First-principles data

According to r2SCAN meta-GGA, CaLa$_{2}$Cu$_{2}$O$_{6}$ [I4/mmm] has an effective mass of electrons in the (001) plane of 0.87 m_0. At the r2SCAN+rVV10 level, C$_{11}$H$_{10}$Cl$_{2}$N$_{2}$O$_{9}$ [P2$_{1}$2$_{1}$2] shows an electron effective mass along the a axis of 2.8 m_0 and an electron effective mass m$_{e}$* along the c direction of 3.5 m_0. At the r2SCAN meta-GGA level, CuPdTeO6 [C2/c] shows an electron effective mass along [010] of 2.0 m_0, an electron effective mass along a direction 3° from [100] of 2.5 m_0 and a conduction-band effective mass at 3° from the normal to the (001) plane of 7.7 m_0. At the r2SCAN+rVV10 level, Y$_{2}$H$_{2}$IBr$_{3}$ [P3m1] shows an effective mass of electrons in the (001) plane of 1.6 m_0 and an electron effective mass m$_{e}$* along the c direction of 0.81 m_0. At the r2SCAN meta-GGA level, LiTlZnF4 [P21/m] shows an electron effective mass along an axis tilted 3 degrees from [101] of 0.61 m_0, an electron effective mass along [010] of 0.64 m_0 and an electron effective mass along an axis tilted 19 degrees from [10$\bar{1}$] of 0.91 m_0. At the r2SCAN+rVV10 level, CsCuZrSe3 [Cmcm] shows an electron effective mass along the a axis of 0.25 m_0, an electron effective mass along [010] of 6.7 m_0 and an electron effective mass m$_{e}$* along the c direction of 9.5 m_0. At the r2SCAN+rVV10 level, NpBr$_{2}$Cl$_{2}$ [Cmmm] shows an electron effective mass m$_{e}$* along the c direction of 5.4 m_0. At the r2SCAN+rVV10 level, Rb$_{2}$TlVSe$_{4}$ [I$\bar{4}$2m] shows an effective mass of electrons in the (001) plane of 1.7 m_0 and an electron effective mass m$_{e}$* along the c direction of 1.2 m_0. According to r2SCAN+rVV10, C14H15NO2 [P-1] has a conduction-band effective mass at 11° from the normal to the (001) plane of 2.3 m_0, an electron effective mass along an axis tilted 19 degrees from [1$\bar{1}$0] of 2.7 m_0 and an electron effective mass along a direction 20° from [100] of 7.4 m_0. According to r2SCAN+rVV10, Fr(NH$_{3}$)$_{2}$NH$_{2}$ [C222$_{1}$] has an electron effective mass along [010] of 0.38 m_0, an electron effective mass along the a axis of 0.39 m_0 and an electron effective mass m$_{e}$* along the c direction of 0.47 m_0. According to r2SCAN meta-GGA, Li$_{2}$CuMgF$_{6}$ [P1] has a m$_{e}$* at 2° from c of 11 m_0. According to r2SCAN+rVV10, Ba3Ti2S7 [Cmmm] has an electron effective mass m$_{e}$* along the c direction of 0.14 m_0 and an electron effective mass along the a axis of 0.18 m_0. According to r2SCAN+rVV10, CaTcCl$_{6}$ [C2/m] has a conduction-band effective mass at 19° from the normal to the (001) plane of 6.4 m_0, an electron effective mass along [010] of 7.7 m_0 and an electron effective mass along a direction 19° from [100] of 15 m_0. According to r2SCAN meta-GGA, LiCe2CuO2Te2 [P-4m2] has an effective mass of electrons in the (001) plane of 3.6 m_0. At the r2SCAN meta-GGA level, SrPdF$_{6}$ [R$\bar{3}$] shows an effective mass of electrons in the (001) plane of 5.6 m_0 and an electron effective mass m$_{e}$* along the c direction of 6.8 m_0. At the r2SCAN meta-GGA level, SrBiO(BO$_{3}$) [C2/m] shows a conduction-band effective mass at 3° from the normal to the (001) plane of 0.43 m_0, an electron effective mass along [010] of 1.1 m_0 and an electron effective mass along a direction 3° from [100] of 1.9 m_0. According to r2SCAN+rVV10, LaPmBr$_{5}$ [P2$_{1}$/m] has an electron effective mass along [010] of 1.1 m_0, an electron effective mass along an axis tilted 3 degrees from [101] of 3.3 m_0 and an electron effective mass along an axis tilted 27 degrees from [10$\bar{1}$] of 28 m_0. According to r2SCAN+U+rVV10, KScVCl$_{6}$ [P$\bar{3}$1c] has an effective mass of electrons in the (001) plane of 22 m_0. According to r2SCAN meta-GGA, CaYF$_{5}$ [C2/c] has a m$_{e}$* (⊥ bc) of 1.4 m_0, an electron effective mass along [010] of 2.5 m_0 and an electron effective mass m$_{e}$* along the c direction of 3.9 m_0. At the r2SCAN+rVV10 level, YBiCl$_{6}$ [C2] shows an electron effective mass along [010] of 4.8 m_0, an electron effective mass along a direction 6° from [100] of 5.5 m_0 and a conduction-band effective mass at 6° from the normal to the (001) plane of 12 m_0. According to r2SCAN+rVV10, SrIn$_{4}$S$_{7}$ [Pmmn] has an electron effective mass along [010] of 0.22 m_0, an electron effective mass m$_{e}$* along the c direction of 0.35 m_0 and an electron effective mass along the a axis of 0.35 m_0. According to r2SCAN+rVV10, TlSrPO$_{4}$ [P2$_{1}$/m] has an electron effective mass along [010] of 0.75 m_0, an electron effective mass along a direction 4° from [100] of 0.89 m_0 and a conduction-band effective mass at 4° from the normal to the (001) plane of 1.7 m_0. At the r2SCAN meta-GGA level, Ag3ClF4 [Cc] shows an electron effective mass along [010] of 1.1 m_0, a conduction-band effective mass at 9° from the normal to the (001) plane of 3.5 m_0 and an electron effective mass along a direction 9° from [100] of 3.9 m_0. According to r2SCAN+U, Ba2MgFe2B2P4O18 [P-1] has an electron effective mass along [010] of 27 m_0.